formula  symmetry  system  functional  result
WMoRu3Co3  P-6m2  Ni substituting for Ru, 1 in 9  SevenNet-l3i5 (machine-learned potential)  ΔE_sub 0.08 eV
triclinic cesium sulfide CsS3  P-1  -  HSE06  calculated min. direct gap 2.965 eV